Calculated properties

With r²SCAN, we obtain for Mo4Nb2Hf26C19N13 [P4/mmm] a formation energy per atom of -1.31 eV/atom.
With r2SCAN+rVV10, we obtain for TbMgRhIn3 [Pmma] a formation energy per atom of -0.60 eV/atom.
Calculations on Rh (rhodium) [P63/mmc] with r²SCAN yield a formation energy per atom of 0.01 eV/atom.
With r²SCAN, we obtain for Re3W25GeAs [P4mm] a formation energy per atom of 0.04 eV/atom.
Calculations on Hf3RbN4 [P63mc] with GGA-PBEsol yield a formation energy per atom of -1.46 eV/atom.
With r²SCAN, we obtain for Nb3Bi5O16 [P2] a formation energy per atom of -2.00 eV/atom.
Calculations on Al16Co7CaO32 [P-43m] with r2SCAN+U yield a formation energy per atom of -2.89 eV/atom.
With r2SCAN+rVV10, we obtain for AgLu2LiTe4 [P-4] a formation energy per atom of -1.20 eV/atom.